Calculated properties

Q: What does r²SCAN+rVV10 give for Ge(100)-(2×1) with one H on each dimer atom and adsorbed O3 (molecularly adsorbed at 0.78 per nm²) (remark: at best metastable, as a reacted form is lower in r2SCAN+rVV10; a bond of the surface opens)?
A: The shortest adsorbate–surface O–Ge distance is 1.84 Å and the largest O-O bond length change upon adsorption is 0.212 Å.